{"formula": "SiOCH, modeled as methylated amorphous SiO2 with 2.8 Si-CH3 and 1.4 OH per nm²", "case": "bis(ethylcyclopentadienyl)ruthenium adsorbed on a full inhibitor layer of methanesulfonic acid (bound by MeSO3H + OH* → CH3SO3* + H2O; 0.7 per nm²), simulation cell cross-section 1.45 nm²", "xc": "r2SCAN+rVV10", "remark": "not checked against measurements; one patch of a glass that a learned potential made; the slab may have a lower form", "adsorption energy for molecular (undissociated) adsorption, negative if favourable [eV]": -0.66}